| Compound | Space group | Method | Result |
|---|---|---|---|
| Hg3Bi2I2 | P-1, No. 2 | vdW-DF3-opt2 | calculated bandgap energy 0.00 eV |
| CuAg3In2 | P2/m | SOGGA11 | formation enthalpy 0.00 eV per atom |